{"formula": "anatase TiO₂", "xc": "rigid-ion Morse (force field)", "energy relative to the P3121 structure [meV/atom]": -28.13}
{"formula": "fluorite-type SiO₂", "sg": "Fm3̄m, no. 225", "xc": "DFT-PBE", "energy relative to the P3121 structure [meV/atom]": 1262}